ordered Hf₀.₂₅Ti₀.₇₅O₂ (C222), biaxial ε_∥ = -3%, (001) plane / GW (G0W0 from PBEsol) / calculated minimum vertical band gap 3.756 eV
CuAu-I Al₀.₅Ga₀.₅As / DFT-PBE / calculated minimum vertical band gap 0.848 eV
Ga₂AlBN₄ (Pm), at the lattice parameters of In₂AlBN₄ / DFT-PBEsol / calculated minimum vertical band gap 1.503 eV
ordered Bi₂Se₀.₅S₂.₅ (P2₁/m) / PBE0@PBE / calculated minimum vertical band gap 2.315 eV
InVO₄-V / PBE0 / calculated minimum vertical band gap 3.716 eV
wurtzite GaAs (P63mc), +2.4% uniaxial strain along [0001] / B3LYP / calculated minimum vertical band gap 1.390 eV [experimental value: unstrained GaAs (sphalerite, F-43m): band gap = 1.43 eV (at Γ)]
ordered WS₀.₅Se₁.₅ (P3m1), biaxial ε_∥ = +1.5%, (0001) plane / DFT (LDA) / calculated minimum vertical band gap 1.123 eV
HfSnO₄ (Cmmm), biaxial ε_∥ = +3%, (001) plane / DFT-PBE / calculated minimum vertical band gap 2.162 eV